Simulation summary

Pt5Si2 (11-1) (C2/c) / r2SCAN / surface energy 1.49 J/m2